Si2CGe [Pmm2] / optB88-vdW / density of states within about 0.4 eV of the Fermi energy: 0.118 states/eV per atom
Y2CoGa8 [P4/mmm] / PBEsol / density of states within about 0.4 eV of the Fermi energy: 0.330 states/eV per atom
BaHfAl4 [R3m], neutral Al_Hf, +1% biaxial strain in the (111) plane, 24-atom supercell / r2SCAN / density of states within about 0.4 eV of the Fermi energy: 0.507 states/eV per atom
RhCo2 [P-6m2] / LDA / density of states within about 0.4 eV of the Fermi energy: 1.164 states/eV per atom / electron spin polarization in an energy window around E_F: -26.51 % / largest atomic spin magnetic moment: 1.938 Bohr magnetons
Fe5Co2PtNi2 [P4mm] / vdW-DF2 / density of states within about 0.4 eV of the Fermi energy: 0.859 states/eV per atom / electron spin polarization in an energy window around E_F: -57.13 % / largest atomic spin magnetic moment: 2.779 Bohr magnetons
Ba2TaSnO6 [P4/mmm] / r2SCAN (remark: doubtful) / density of states within about 0.4 eV of the Fermi energy: 0.126 states/eV per atom
NbMo3Se8 [Pmm2], neutral V_Mo (site 3 of 3), cell size N_atoms = 24 / r2SCAN / density of states within about 0.4 eV of the Fermi energy: 0.588 states/eV per atom
NbWMoSi6 [Fmm2], neutral O_i, cell size N_atoms = 27 / PBEsol / density of states within about 0.4 eV of the Fermi energy: 0.248 states/eV per atom
In2GaTe3 [P-3m1], neutral In vacancy, 24-atom cell / PBE / density of states within about 0.4 eV of the Fermi energy: 0.351 states/eV per atom
NbWMo2S8 [Pmm2], neutral H_i, cell size N_atoms = 24 / rev-vdW-DF2 / density of states within about 0.4 eV of the Fermi energy: 0.204 states/eV per atom
HfTa2C3 [Immm] / PBEsol / density of states within about 0.4 eV of the Fermi energy: 0.281 states/eV per atom
HfSSe [P-6m2], neutral S vacancy, 24-atom cell / SCAN / density of states within about 0.4 eV of the Fermi energy: 0.126 states/eV per atom
Ti4VCN4 [R3m] / r2SCAN / density of states within about 0.4 eV of the Fermi energy: 0.451 states/eV per atom
MoGeSi [I4mm], Sb_Ge, 1/9 substitution / r2SCAN+rVV10 / density of states within about 0.4 eV of the Fermi energy: 0.165 states/eV per atom
PbRuO3 [I4/mcm] / PBE / density of states within about 0.4 eV of the Fermi energy: 0.595 states/eV per atom / electron spin polarization in an energy window around E_F: -26.27 % / largest atomic spin magnetic moment: 0.963 Bohr magnetons
Cr3Si [Pm-3n], As_Si, dopant: As, 12.5% / TPSS / density of states within about 0.4 eV of the Fermi energy: 0.696 states/eV per atom
Nb2CP MAX phase, Sc_Nb, 1/16 substitution / rSCAN / density of states within about 0.4 eV of the Fermi energy: 0.296 states/eV per atom
GaAlCO [P3m1], Si_Al, 1/9 substitution / PBEsol / density of states within about 0.4 eV of the Fermi energy: 0.086 states/eV per atom
Ta2MoSiN2 [Amm2] / PBEsol / density of states within about 0.4 eV of the Fermi energy: 0.367 states/eV per atom
NaLiSn4As4 [P-1], Sb_Sn (site 1 of 2), 1/12 substitution / PBE / density of states within about 0.4 eV of the Fermi energy: 0.253 states/eV per atom
Ag5Pb2O6 [P-31m], neutral Pb_Ag (6-fold site), cell size N_atoms = 26 / PBE / density of states within about 0.4 eV of the Fermi energy: 0.184 states/eV per atom
SrRuBi2 [C2/m], neutral V_Bi (8-fold site), cell size N_atoms = 32 / PBEsol (remark: doubtful) / density of states within about 0.4 eV of the Fermi energy: 0.473 states/eV per atom
Zr2AlC MAX phase / PBEsol / density of states within about 0.4 eV of the Fermi energy: 0.411 states/eV per atom
Si3GeSn2 [P3m1] / PBE / density of states within about 0.4 eV of the Fermi energy: 0.050 states/eV per atom